Computed values

NaLiTe (P4/nmm), (101) surface
functional: r²SCAN+rVV10
E_vac − E_VBM: 4.40 eV